Simulation summary

When a sheet of InGaS2 is calculated with DFT (PBEsol), the ΔHf is -0.59 eV per atom.
When tetragonal KLaO6Zr2 (I-42m, No. 121) is calculated with DFT (PBEsol), the atomic volume is 13.7 Å^3/atom.